Computed values

1. InAsF₆ (space group R3̄, no. 148): DFT (r2SCAN) F_vib(50 K) 54 meV/atom, F_vib(100 K) 48 meV/atom, F_vib(200 K) 29 meV/atom, F_vib(298 K) 2 meV/atom, F_vib(600 K) -120 meV/atom, F_vib(1000 K) -337 meV/atom